Relaxed structures from a DFT study of interstitial O in Bi3SbTe6 (R-3m)

They can include metastable forms and reference structures, such as a clean host or a free molecule. Learned potentials proposed many of the starting structures, and made any amorphous part.

A periodic cell (Bi36OSb12Te72), relaxed in r2SCAN+rVV10:
121
Lattice="-4.3691 -12.6126 10.4233 -13.1074 2.5225 10.4233 -13.1074 -2.5225 -10.4233" pbc="T T T"
Te -15.343 -3.816 -6.695
Te -10.881 -3.732 -6.708
Te -13.108 -2.521 -3.791
Te -15.38 -6.231 -3.71
Te -10.855 -6.243 -3.73
Te -17.483 -2.598 -3.716
Te -8.733 -2.591 -3.717
Bi -15.304 -8.809 -2.05
Sb -17.505 -5.032 -1.982
Bi -13.116 -5.021 -2.03
Sb -8.731 -5.039 -1.99
Bi -19.691 -1.305 -2.01
Bi -15.278 -1.296 -2.025
Bi -10.931 -1.271 -2.024
Bi -6.541 -1.273 -2.024
Te -19.653 -11.348 0.011
Te -15.272 -11.321 -0.031
Te -21.836 -7.555 0.049
Te -13.094 -7.563 -0.004
Te -8.731 -7.564 0.007
Te -17.491 -7.548 0.037
Te -19.695 -3.793 0.04
Te -15.296 -3.784 0.018
Te -10.922 -3.781 0.01
Te -6.547 -3.78 0.012
Te -17.479 -0.013 0.005
Te -13.112 -0.007 0.009
Te -8.739 -0.001 0.009
Te -4.367 0.002 0.006
Sb -21.911 -2.413 1.917
Bi -19.666 -13.873 2.03
Bi -15.292 -13.831 2.015
Bi -21.846 -10.134 2.022
Sb -17.436 -10.105 1.98
Bi -13.087 -10.095 2.028
Bi -15.287 -6.306 2.04
Bi -10.905 -6.29 2.043
Bi -6.558 -6.295 2.043
Bi -26.192 -2.521 2.036
Sb -13.111 -2.52 2.017
Bi -8.732 -2.533 2.041
Sb -4.356 -2.52 2.014
Bi -17.505 -2.58 2.066
Bi -24.001 -6.365 2.172
Bi -19.643 -6.406 2.178
O -22.327 -4.181 2.738
Te -17.472 -12.53 3.722
Te -24.149 -8.946 3.729
Te -15.331 -8.869 3.728
Te -10.853 -8.859 3.731
Te -6.612 -8.859 3.736
Te -13.101 -4.972 3.739
Te -4.367 -4.961 3.741
Te -19.769 -1.337 3.725
Te -15.245 -1.306 3.734
Te -10.982 -1.301 3.738
Te -6.489 -1.3 3.739
Te -21.839 -12.623 3.8
Te -13.106 -12.603 3.789
Te -19.55 -8.956 3.755
Te -17.444 -5.068 3.837
Te -26.201 -5.013 3.822
Te -8.731 -5.04 3.803
Te -21.818 -5.504 4.189
Te -4.383 -7.546 6.638
Te -17.481 -0.007 6.633
Te -8.743 -0.016 6.635
Te -24.076 -11.336 6.709
Te -19.597 -11.34 6.717
Te -15.348 -11.318 6.708
Te -10.856 -11.314 6.708
Te -6.612 -11.312 6.698
Te -21.813 -7.596 6.657
Te -17.448 -7.63 6.733
Te -13.088 -7.558 6.661
Te -8.731 -7.629 6.718
Te -26.22 -7.546 6.656
Te -15.228 -3.757 6.709
Te -10.982 -3.754 6.71
Te -19.701 -3.74 6.728
Te -6.497 -3.744 6.716
Te -13.12 -0.075 6.679
Bi -21.843 -10.174 8.442
Sb -26.214 -10.068 8.387
Sb -17.471 -10.102 8.443
Bi -13.108 -10.081 8.399
Sb -8.731 -10.096 8.427
Bi -4.349 -10.074 8.374
Bi -24.035 -6.294 8.367
Bi -19.65 -6.3 8.428
Bi -15.264 -6.301 8.408
Bi -10.912 -6.303 8.424
Bi -6.544 -6.303 8.415
Bi -17.454 -2.505 8.406
Sb -13.088 -2.493 8.429
Bi -8.752 -2.509 8.415
Bi -10.927 1.24 8.382
Bi -15.303 1.254 8.389
Te -26.226 -12.472 10.313
Te -4.369 -12.598 10.415
Te -24.016 -8.827 10.425
Te -19.656 -8.835 10.433
Te -15.308 -8.844 10.422
Te -10.922 -8.831 10.44
Te -17.453 -5.037 10.447
Te -15.28 -1.249 10.435
Te -10.959 -1.23 10.355
Te -13.041 -5.005 10.501
Sb -21.844 -7.563 12.426
Sb -13.139 -7.589 12.427
Bi -15.306 -11.352 12.467
Bi -10.912 -11.354 12.472
Bi -24.054 -11.346 12.459
Bi -19.651 -11.349 12.475
Bi -17.478 -7.575 12.473
Bi -15.262 -3.758 12.484
Te -21.859 -10.021 14.149
Te -17.479 -10.088 14.229
Te -13.116 -10.029 14.161
Te -15.238 -6.331 14.163
Te -15.224 -8.762 17.097

A periodic cell (Bi18OSb6Te36), relaxed in r2SCAN+rVV10 with forces of up to 0.20 eV/Å left:
61
Lattice="-4.3691 -2.5225 -10.4233 8.7383 5.045 -10.4233 0 -15.1351 0" pbc="T T T"
Sb 4.346 -7.663 -18.786
Bi 4.387 -0.07 -18.794
Te 4.374 -10.092 -17.088
Te 2.226 -6.383 -17.087
Te 2.142 1.19 -17.088
Te 4.419 -2.572 -17.028
Te -0.006 -12.73 -14.193
Te 2.228 -8.821 -14.167
Te 6.468 -8.841 -14.165
Te 4.324 -5.181 -14.208
Te 0.009 -5.073 -14.225
Te 2.129 -1.263 -14.173
Te 4.368 2.494 -14.237
Te 6.564 -1.243 -14.146
Bi -2.195 -11.407 -12.495
Bi 2.173 -11.38 -12.495
Bi 2.194 -3.817 -12.477
Bi 6.53 -3.83 -12.519
Bi 4.362 -0.018 -12.456
Bi 6.541 3.752 -12.464
Bi 0.064 -7.558 -12.41
Sb 4.363 -7.589 -12.417
Bi -2.169 -3.839 -12.447
Sb 0.006 -0.044 -12.428
Te -0.04 -10.157 -10.527
Te 8.638 -2.615 -10.513
Te -2.195 -13.904 -10.438
Te 2.167 -13.872 -10.411
Te 4.282 -10.089 -10.351
Te -2.175 -6.367 -10.399
Te 6.533 -6.362 -10.448
Te 2.174 -6.335 -10.406
Te 0.016 -2.575 -10.398
Te 4.369 -2.546 -10.418
Te 6.535 1.247 -10.383
Bi -2.283 -8.996 -8.511
Bi -0.022 -12.654 -8.385
Bi 6.564 -8.894 -8.407
Bi 4.401 -5.105 -8.395
Bi -2.167 -1.292 -8.402
Bi 6.56 -1.282 -8.364
Bi 2.185 -1.246 -8.404
Sb 4.344 2.503 -8.374
Bi 2.156 -8.836 -8.292
Sb 0.081 -5.023 -8.202
O -0.345 -8.551 -7.636
Te -2.302 -11.47 -6.681
Te 4.463 -7.634 -6.65
Te 4.377 0.046 -6.656
Te 2.218 -11.405 -6.649
Te -2.117 -3.815 -6.647
Te 2.197 -3.755 -6.634
Te -0.006 -0.017 -6.619
Te 0.389 -7.292 -6.238
Te -0.041 -10.125 -3.863
Te 2.1 -6.257 -3.709
Te -0.026 -2.612 -3.715
Te 2.244 1.231 -3.738
Bi 0.001 -12.639 -2.069
Sb -0.011 -5.068 -1.931
Te 0.02 -0.045 -0.023

A periodic cell (Bi18OSb6Te36), relaxed in r2SCAN+rVV10 with forces of up to 0.16 eV/Å left:
61
Lattice="-4.3691 -2.5225 -10.4233 8.7383 5.045 -10.4233 0 -15.1351 0" pbc="T T T"
Sb 4.389 -7.563 -18.842
Bi 4.401 -0.007 -18.747
Te 2.154 -13.837 -17.071
Te 4.395 -9.968 -17.125
Te 2.263 -6.346 -17.081
Te 4.404 -2.536 -17.014
Te 3.967 -12.841 -14.778
Te -0.109 -12.686 -14.201
Te 6.492 -8.863 -14.162
Te 2.237 -8.796 -14.191
Te 0.038 -5.063 -14.228
Te 4.385 -5.122 -14.176
Te 6.637 -1.193 -14.201
Te 2.121 -1.316 -14.14
O 5.223 2.379 -13.089
Bi 2.156 -11.413 -12.682
Bi 4.429 0.145 -12.586
Sb 4.401 -7.595 -12.45
Bi -2.114 -3.804 -12.466
Bi 6.569 -3.752 -12.476
Sb 0.003 -0.051 -12.463
Bi -2.224 -11.352 -12.444
Bi 0.025 -7.565 -12.435
Bi 2.21 -3.812 -12.447
Bi 6.701 3.76 -12.3
Te 0.048 -10.13 -10.471
Te 6.563 -6.281 -10.456
Te 4.392 -2.42 -10.477
Te -2.18 -13.874 -10.426
Te 4.388 -10.117 -10.441
Te -2.165 -6.295 -10.406
Te 2.208 -6.328 -10.41
Te 0.034 -2.52 -10.409
Te 2.239 1.287 -10.403
Te -4.244 -2.469 -10.324
Te 6.624 1.265 -10.309
Sb 4.285 2.455 -8.517
Bi -0.006 -12.632 -8.359
Bi -2.17 -8.84 -8.392
Bi 2.216 -8.844 -8.405
Bi 6.55 -8.81 -8.434
Sb 0.023 -5.055 -8.38
Bi 4.38 -5.03 -8.394
Bi 2.186 -1.264 -8.367
Bi 6.575 -1.259 -8.347
Bi -2.131 -1.236 -8.332
Te -2.228 -11.387 -6.671
Te 2.248 -11.393 -6.694
Te 0.037 -7.517 -6.679
Te 4.383 -7.544 -6.652
Te 2.165 -3.812 -6.661
Te 4.38 0.079 -6.683
Te -2.059 -3.79 -6.626
Te 0.062 0.026 -6.551
Te -0.007 -10.091 -3.82
Te 2.14 -6.271 -3.749
Te 0.06 -2.566 -3.743
Te 2.278 1.303 -3.746
Bi -0.003 -12.597 -2.043
Sb 0.048 -5.036 -2.038
Te 0 -7.531 -0.011

A periodic cell (Bi18OSb6Te36, charge +1, net moment 1 μB), relaxed in HSE06 with forces of up to 0.26 eV/Å left:
61
Lattice="-4.3691 -2.5225 -10.4233 8.7383 5.045 -10.4233 0 -15.1351 0" pbc="T T T"
Sb 4.357 -7.589 -18.864
Bi 4.313 -0.036 -18.801
Te 1.988 -13.967 -17.177
Te 4.333 -10.027 -17.13
Te 2.25 -6.403 -17.128
Te 4.377 -2.535 -17.013
Te -0.051 -12.658 -14.163
Te 4.374 -12.6 -14.217
Te 2.21 -8.761 -14.168
Te 6.471 -8.779 -14.166
Te -0.007 -5.03 -14.177
Te 4.365 -5.025 -14.208
Te 2.133 -1.202 -14.161
Te 6.603 -1.203 -14.156
Sb 0.006 -15.081 -12.48
Bi 2.18 -11.363 -12.505
Sb 4.36 -7.52 -12.516
Bi -2.162 -3.76 -12.455
Bi 6.55 -3.751 -12.491
Bi 2.193 -3.74 -12.455
Bi 4.353 0.044 -12.464
Bi -2.239 -11.358 -12.439
Bi 6.527 -11.334 -12.432
Bi -0.009 -7.61 -12.415
Te 2.117 -13.846 -10.523
Te 4.342 -9.925 -10.538
Te -2.188 -13.886 -10.45
Te -0.028 -10.075 -10.442
Te 8.724 -10.079 -10.412
Te -2.234 -6.291 -10.427
Te 2.155 -6.258 -10.438
Te 6.54 -6.308 -10.422
Te 0.055 -2.461 -10.361
Te 4.366 -2.503 -10.403
Te 8.7 -2.526 -10.398
Te 6.474 1.304 -10.374
Sb 4.26 -12.463 -8.563
Bi -2.206 -16.405 -8.374
Bi -0.055 -12.649 -8.357
Bi -2.243 -8.828 -8.392
Bi 2.124 -8.754 -8.375
Bi 6.502 -8.796 -8.402
Bi 4.316 -5.073 -8.422
Sb -0.057 -5.044 -8.426
Bi 6.553 -1.352 -8.251
Bi 2.179 -1.304 -8.278
O 3.846 0.891 -7.755
Te 2.197 -11.304 -6.756
Te -2.26 -11.376 -6.697
Te -0.044 -7.48 -6.699
Te 2.06 -3.864 -6.718
Te -2.166 -3.816 -6.706
Te -0.03 -15.134 -6.607
Te 4.334 -7.554 -6.645
Te 4.389 -0.373 -6.286
Te -0.025 -10.081 -3.797
Te 2.064 -6.258 -3.673
Te 0.003 -2.572 -3.677
Te 2.234 1.291 -3.746
Bi -0.008 -12.582 -2.066
Sb -0.025 -5.015 -1.992

A periodic cell (Bi18OSb6Te36), relaxed in HSE06 with forces of up to 0.29 eV/Å left:
61
Lattice="-4.3691 -2.5225 -10.4233 8.7383 5.045 -10.4233 0 -15.1351 0" pbc="T T T"
Sb 4.36 -7.591 -18.872
Bi 4.301 -0.032 -18.825
Te 2.049 -13.931 -17.161
Te 4.333 -10.025 -17.146
Te 2.251 -6.403 -17.126
Te 4.369 -2.516 -17.032
Te -0.053 -12.653 -14.167
Te 4.368 -12.585 -14.215
Te 2.214 -8.776 -14.161
Te 6.47 -8.773 -14.175
Te 0.004 -5.048 -14.159
Te 4.361 -5.006 -14.203
Te 2.132 -1.202 -14.148
Te 6.598 -1.188 -14.142
Sb 0.012 -15.079 -12.48
Bi 2.184 -11.374 -12.49
Sb 4.365 -7.528 -12.498
Bi -2.17 -3.755 -12.476
Bi 6.544 -3.75 -12.489
Bi 4.354 0.064 -12.452
Bi -2.239 -11.355 -12.442
Bi 6.517 -11.324 -12.43
Bi -0.009 -7.618 -12.417
Bi 2.208 -3.746 -12.449
Te 4.344 -9.928 -10.55
Te 2.1 -13.86 -10.528
Te -2.206 -13.875 -10.449
Te -0.033 -10.082 -10.434
Te 8.725 -10.07 -10.426
Te -2.216 -6.294 -10.437
Te 2.164 -6.261 -10.437
Te 6.537 -6.291 -10.435
Te 0.042 -2.468 -10.365
Te 4.357 -2.493 -10.399
Te 8.696 -2.509 -10.402
Te 6.5 1.291 -10.396
Sb 4.268 -12.485 -8.505
Bi -0.039 -12.651 -8.363
Bi -2.25 -8.827 -8.399
Bi 2.127 -8.772 -8.373
Bi 6.494 -8.813 -8.423
Bi 4.326 -5.082 -8.43
Sb -0.061 -5.044 -8.433
Bi -2.199 -1.269 -8.377
Bi 2.174 -1.316 -8.272
Bi 6.545 -1.352 -8.245
O 3.837 0.887 -7.671
Te -2.26 -11.379 -6.709
Te 2.172 -11.294 -6.73
Te 4.339 -7.563 -6.654
Te -0.043 -7.478 -6.706
Te 2.066 -3.873 -6.724
Te -2.163 -3.813 -6.714
Te -0.035 -15.133 -6.601
Te 4.371 -0.43 -6.258
Te 2.213 -13.852 -3.772
Te -0.037 -10.064 -3.788
Te 2.083 -6.264 -3.687
Te -0.006 -2.558 -3.699
Bi -0.001 -12.58 -2.079
Sb -0.019 -4.999 -2.006

A periodic cell (Bi18OSb6Te36, charge -1, net moment 1 μB), relaxed in HSE06 with forces of up to 0.48 eV/Å left:
61
Lattice="-4.3691 -2.5225 -10.4233 8.7383 5.045 -10.4233 0 -15.1351 0" pbc="T T T"
Sb 4.334 -7.577 -18.884
Bi 4.31 -0.017 -18.829
Te 2.022 -13.963 -17.199
Te 4.327 -10.026 -17.155
Te 2.242 -6.366 -17.153
Te 4.364 -2.502 -17.027
Te -0.07 -12.661 -14.171
Te 4.358 -12.591 -14.217
Te 2.209 -8.765 -14.153
Te 6.461 -8.761 -14.179
Te -0.009 -5.038 -14.17
Te 4.35 -4.989 -14.181
Te 2.125 -1.226 -14.135
Te 6.59 -1.19 -14.142
Sb -0.023 -15.097 -12.495
Bi 2.17 -11.366 -12.5
Bi 6.533 -11.325 -12.455
Sb 4.361 -7.536 -12.485
Bi 6.533 -3.742 -12.457
Bi -2.261 -11.331 -12.437
Bi -0.017 -7.589 -12.423
Bi 2.19 -3.756 -12.423
Bi -2.136 -3.734 -12.404
Bi 4.356 0.06 -12.448
Te 2.07 -13.859 -10.55
Te 4.338 -9.927 -10.568
Te -2.217 -13.882 -10.452
Te 6.556 1.29 -10.463
Te -0.037 -10.098 -10.409
Te 8.708 -10.071 -10.422
Te -2.216 -6.304 -10.425
Te 2.159 -6.291 -10.414
Te 6.526 -6.286 -10.43
Te 0.025 -2.478 -10.378
Te 4.349 -2.487 -10.383
Te 8.681 -2.488 -10.394
Sb 4.253 -12.579 -8.599
Bi -2.185 -16.393 -8.39
Bi -0.055 -12.619 -8.382
Bi -2.253 -8.822 -8.379
Bi 2.128 -8.805 -8.363
Bi 6.476 -8.834 -8.405
Bi 4.308 -5.068 -8.413
Sb -0.041 -5.019 -8.426
Bi 6.486 -1.27 -8.205
Bi 2.312 -1.159 -8.151
O 4.011 0.703 -7.91
Te 2.213 -11.388 -6.752
Te -2.275 -11.384 -6.703
Te -0.038 -7.493 -6.695
Te -2.159 -3.807 -6.715
Te 2.072 -3.847 -6.721
Te -0.036 -15.125 -6.597
Te 4.322 -7.568 -6.635
Te 4.41 -0.431 -6.099
Te 2.178 -13.861 -3.769
Te -0.043 -10.055 -3.789
Te 2.112 -6.276 -3.711
Te 0.006 -2.551 -3.708
Bi -0.016 -12.567 -2.073
Sb -0.01 -4.985 -2.031

A periodic cell (Bi18OSb6Te36, charge -2), relaxed in HSE06 with forces of up to 0.29 eV/Å left:
61
Lattice="-4.3691 -2.5225 -10.4233 8.7383 5.045 -10.4233 0 -15.1351 0" pbc="T T T"
Sb 4.403 -7.598 -18.84
Bi 4.289 -0.036 -18.807
Te 2.269 -6.33 -17.17
Te 4.334 -10.029 -17.146
Te 4.409 -2.547 -17.096
Te 2.151 1.241 -17.103
Te 4.432 2.559 -14.287
Te 0.02 -12.666 -14.226
Te 2.261 -8.724 -14.174
Te 0.006 -5.067 -14.175
Te 2.153 -1.216 -14.228
Te 6.68 -1.246 -14.174
Te 6.492 -8.776 -14.123
Te 4.365 -5.079 -14.127
Bi -2.158 -11.359 -12.492
Bi 2.243 -11.353 -12.539
Bi 2.189 -3.756 -12.491
Sb 0.045 0.025 -12.52
Bi 4.397 0.053 -12.539
Bi 6.553 3.784 -12.471
Bi 0.008 -7.596 -12.427
Sb 4.389 -7.593 -12.399
Bi -2.122 -3.759 -12.435
Bi 6.534 -3.762 -12.427
Te 2.183 1.26 -10.742
Te 4.359 -10.088 -10.475
Te 6.55 1.252 -10.474
Te -2.118 -13.887 -10.425
Te -4.314 -10.115 -10.448
Te 0.055 -10.148 -10.428
Te -2.18 -6.308 -10.44
Te 6.555 -6.301 -10.44
Te 2.19 -6.246 -10.447
Te 0.023 -2.458 -10.421
Te 4.348 -2.445 -10.429
Te 8.72 5.035 -10.441
Bi -2.16 -8.859 -8.424
Bi 6.481 -8.88 -8.384
Bi 2.193 -8.754 -8.446
Sb -0.01 -4.999 -8.415
Bi 4.356 -5.009 -8.425
Bi -2.239 -1.293 -8.41
Bi 6.623 -1.293 -8.445
Bi 0.19 -12.791 -8.147
Bi 2.124 -1.008 -8.146
Sb 3.899 2.251 -8.089
O 2.153 1.243 -7.662
Te -2.244 -11.39 -6.727
Te 0.024 -7.483 -6.746
Te 4.364 -7.519 -6.671
Te -2.151 -3.843 -6.721
Te 2.123 -3.816 -6.727
Te 2.175 -11.09 -6.534
Te 4.591 -0.14 -6.534
Te -0.258 -0.149 -6.445
Te 2.192 -13.867 -3.772
Te -0.017 -10.077 -3.747
Te 2.154 -6.291 -3.705
Te 0.015 -2.602 -3.699
Bi 0.051 -12.572 -2.011
Sb -0.012 -5.015 -1.975

A periodic cell (Bi18OSb6Te36, charge -3, net moment 1 μB), relaxed in HSE06 with forces of up to 0.17 eV/Å left:
61
Lattice="-4.3691 -2.5225 -10.4233 8.7383 5.045 -10.4233 0 -15.1351 0" pbc="T T T"
Sb 4.369 -7.505 -18.863
Bi 4.35 0.313 -18.56
O 4.333 2.498 -18.036
Te 2.241 -6.314 -17.136
Te 4.348 -2.529 -17.053
Te 4.353 -9.739 -17.008
Te 1.811 -14.079 -16.932
Te 0.114 -5.077 -14.31
Te 6.509 -8.785 -14.204
Te 4.338 2.501 -14.219
Te -0.006 -12.667 -14.133
Te 2.217 -8.784 -14.108
Te 4.385 -5.136 -14.12
Te 2.141 -1.237 -14.14
Te 6.609 -1.245 -14.105
Bi -2.183 -11.375 -12.456
Sb 4.39 -7.574 -12.455
Bi -2.144 -3.771 -12.535
Bi 2.165 -3.766 -12.462
Bi 6.559 3.786 -12.527
Sb -0.016 -15.132 -12.419
Bi 2.235 -11.322 -12.423
Bi -0.043 -7.495 -12.414
Bi 6.593 -3.85 -12.42
Bi 4.416 0.026 -12.42
Te -2.214 -13.904 -10.451
Te 2.239 -6.335 -10.453
Te -0.011 -10.074 -10.437
Te 4.428 -10.119 -10.414
Te 6.601 -6.362 -10.428
Te -2.216 -6.222 -10.42
Te -0.039 -2.529 -10.445
Te 4.377 -2.539 -10.435
Te 2.138 1.236 -10.444
Te 6.561 1.329 -10.409
Bi -0.072 -12.667 -8.411
Sb 4.284 -12.66 -8.373
Bi 2.24 -8.846 -8.398
Bi -2.236 -8.74 -8.399
Sb 0.059 -5.079 -8.429
Bi 4.421 -5.136 -8.392
Bi 2.098 -1.291 -8.409
Bi 6.561 -1.209 -8.385
Bi 6.819 -9.024 -8.152
Bi -2.522 -1.457 -8.202
Te -0.044 -15.157 -6.668
Te 2.155 -11.39 -6.711
Te -2.249 -11.326 -6.742
Te 0.03 -7.511 -6.719
Te 2.169 -3.843 -6.739
Te 4.322 0.001 -6.703
Te 4.364 -7.592 -6.636
Te -1.891 -3.964 -6.582
Te 0.028 -9.992 -3.872
Te 2.271 -13.819 -3.771
Te 0.021 -2.586 -3.78
Te 2.116 -6.246 -3.7
Bi 0.017 -12.592 -2.106
Sb 0.01 -5.017 -2.029
Te 0.053 0.026 -0.317
Te -0.001 -7.502 -0.027

A periodic cell (Bi18OSb6Te36, charge +2), relaxed in HSE06 with forces of up to 0.14 eV/Å left:
61
Lattice="-4.3691 -2.5225 -10.4233 8.7383 5.045 -10.4233 0 -15.1351 0" pbc="T T T"
Sb 4.482 -7.618 -18.926
Bi 4.346 0.027 -18.799
Te 2.132 -13.866 -17.103
Te 4.38 -9.993 -17.109
Te 2.207 -6.294 -17.053
Te 4.353 -2.499 -17.048
Te -0.004 -5.429 -15.073
Te 4.421 -12.581 -14.202
Te 2.277 -8.855 -14.163
Te 6.492 -8.759 -14.153
Te -0.008 -12.624 -14.145
Te 4.263 -5.061 -14.12
Te 2.116 -1.159 -14.122
Te 6.631 -1.172 -14.128
O -0.015 -4.357 -13.384
Bi 0.021 -7.678 -12.648
Sb 0.04 -15.049 -12.53
Sb 4.381 -7.494 -12.459
Bi -2.241 -11.351 -12.431
Bi 2.251 -11.359 -12.419
Bi 6.591 -11.311 -12.442
Bi 6.518 -3.776 -12.434
Bi 4.406 0.097 -12.446
Bi 2.073 -3.66 -12.298
Bi -2.058 -3.639 -12.319
Te 0.003 -9.988 -10.524
Te 2.184 -13.846 -10.363
Te 4.403 -10.07 -10.426
Te 2.177 -6.269 -10.407
Te 6.518 -6.279 -10.435
Te -2.122 -6.247 -10.367
Te -4.302 -2.506 -10.434
Te 4.275 -2.506 -10.44
Te 8.695 -2.523 -10.421
Te 6.571 1.283 -10.433
Te -2.232 -13.841 -10.325
Te 0.02 -2.437 -10.315
Sb -0.137 -5.115 -8.502
Sb 4.364 -12.554 -8.42
Bi -2.244 -8.843 -8.377
Bi 2.171 -8.797 -8.393
Bi 4.311 -5.059 -8.423
Bi -2.196 -16.397 -8.281
Bi 0.028 -12.612 -8.335
Bi 6.504 -8.8 -8.337
Bi 2.2 -1.176 -8.286
Bi 6.555 -1.213 -8.315
Te -2.277 -11.375 -6.702
Te 2.27 -11.338 -6.693
Te -0.039 -7.496 -6.731
Te -2.129 -3.84 -6.673
Te 4.39 0.139 -6.662
Te 0.001 -15.071 -6.584
Te 4.346 -7.554 -6.645
Te 2.16 -3.784 -6.589
Te -0.055 -10.046 -3.78
Te 2.092 -6.348 -3.751
Te 2.249 -13.769 -3.704
Te 0.121 -2.549 -3.666
Bi -0.024 -12.552 -2.068
Sb -0.011 -5.009 -2.055

A periodic cell (Bi18OSb6Te36, charge -4), relaxed in HSE06:
61
Lattice="-4.3691 -2.5225 -10.4233 8.7383 5.045 -10.4233 0 -15.1351 0" pbc="T T T"
Sb 4.407 -7.527 -18.873
Bi 2.484 -11.551 -18.577
Bi 4.384 0.32 -18.543
O 4.339 2.493 -18.055
Te 2.224 -6.32 -17.1
Te 4.329 -9.722 -16.968
Te 4.343 -2.558 -17.031
Te 1.791 -14.076 -16.911
Te 0.173 -5.1 -14.391
Te -0.007 -12.677 -14.151
Te 4.338 -12.629 -14.216
Te 6.5 -8.794 -14.202
Te 2.179 -1.248 -14.182
Te 2.208 -8.768 -14.115
Te 4.408 -5.154 -14.12
Te 6.62 -1.24 -14.102
Bi -2.177 -11.378 -12.481
Bi -2.132 -3.782 -12.536
Bi 2.172 -3.757 -12.518
Bi 6.566 3.773 -12.512
Sb -0.067 -15.118 -12.386
Bi 2.228 -11.311 -12.426
Sb 4.373 -7.573 -12.445
Bi -0.059 -7.466 -12.413
Bi 6.601 -3.857 -12.42
Bi 4.4 0.007 -12.43
Te -2.21 -13.907 -10.471
Te -0.017 -10.062 -10.452
Te -0.035 -2.53 -10.457
Te 2.138 1.231 -10.452
Te 4.421 -10.122 -10.412
Te 2.223 -6.32 -10.444
Te 6.577 -6.348 -10.42
Te -2.24 -6.199 -10.4
Te 4.379 -2.548 -10.446
Te 6.56 1.322 -10.404
Bi -0.056 -12.656 -8.421
Bi 2.238 -8.836 -8.408
Bi -2.242 -8.727 -8.403
Sb 0.063 -5.058 -8.413
Bi 4.436 -5.135 -8.37
Bi 2.103 -1.286 -8.419
Bi 6.554 -1.236 -8.362
Sb 4.301 2.484 -8.359
Bi -2.539 -16.592 -8.181
Te -2.247 -11.335 -6.753
Te -0.038 -15.142 -6.675
Te 2.145 -11.383 -6.713
Te 0.034 -7.497 -6.719
Te 2.13 -3.821 -6.724
Te 4.318 -0.009 -6.69
Te 4.36 -7.593 -6.638
Te -1.91 -3.954 -6.543
Te 0.044 -10.009 -3.896
Te 0.034 -2.596 -3.778
Te 2.26 -13.824 -3.747
Te 2.12 -6.236 -3.714
Bi -0.017 -12.606 -2.099
Sb 0.01 -5.021 -2.024
Te 0.084 0.023 -0.33
Te 0.003 -7.51 -0.025

A periodic cell (Bi18OSb6Te36, charge +1, net moment 1 μB), relaxed in DD-RSH-CAM with forces of up to 0.11 eV/Å left:
61
Lattice="-4.3691 -2.5225 -10.4233 8.7383 5.045 -10.4233 0 -15.1351 0" pbc="T T T"
Sb 4.352 -7.596 -18.854
Bi 4.306 -0.035 -18.791
Te 1.991 -13.977 -17.138
Te 4.329 -10.028 -17.097
Te 2.255 -6.401 -17.096
Te 4.375 -2.536 -16.987
Te -0.049 -12.667 -14.197
Te 4.367 -12.608 -14.245
Te 2.212 -8.761 -14.196
Te 6.468 -8.779 -14.197
Te -0.009 -5.026 -14.214
Te 4.36 -5.022 -14.24
Te 2.13 -1.197 -14.186
Te 6.61 -1.197 -14.179
Sb 0 -15.085 -12.488
Bi -2.229 -11.356 -12.45
Bi 2.177 -11.367 -12.511
Sb 4.362 -7.522 -12.525
Bi -2.168 -3.756 -12.465
Bi 2.197 -3.733 -12.465
Bi 6.544 -3.749 -12.505
Bi 4.349 0.042 -12.469
Bi 6.525 -11.334 -12.442
Bi -0.01 -7.611 -12.426
Te 4.342 -9.912 -10.552
Te 2.119 -13.844 -10.527
Te -2.191 -13.884 -10.448
Te -0.027 -10.073 -10.445
Te 8.721 -10.083 -10.404
Te -2.232 -6.293 -10.424
Te 2.155 -6.257 -10.432
Te 6.539 -6.307 -10.413
Te 0.048 -2.464 -10.358
Te 4.367 -2.507 -10.402
Te 8.706 -2.529 -10.395
Te 6.473 1.303 -10.378
Sb 4.262 -12.47 -8.557
Bi -2.212 -16.41 -8.36
Bi -2.232 -8.831 -8.376
Bi 2.125 -8.763 -8.363
Bi 6.499 -8.803 -8.386
Bi 4.319 -5.068 -8.408
Sb -0.064 -5.048 -8.423
Bi -0.052 -12.645 -8.347
Bi 2.177 -1.312 -8.268
Bi 6.551 -1.35 -8.245
O 3.884 0.913 -7.764
Te -2.261 -11.383 -6.668
Te 2.195 -11.311 -6.715
Te -0.037 -7.474 -6.665
Te 2.046 -3.866 -6.685
Te -2.166 -3.821 -6.674
Te -0.03 -15.134 -6.584
Te 4.33 -7.554 -6.612
Te 4.381 -0.329 -6.295
Te 2.231 -13.836 -3.78
Te -0.022 -10.088 -3.817
Te 2.07 -6.255 -3.713
Te 0.003 -2.577 -3.71
Bi -0.009 -12.593 -2.069
Sb -0.012 -5.017 -2.004
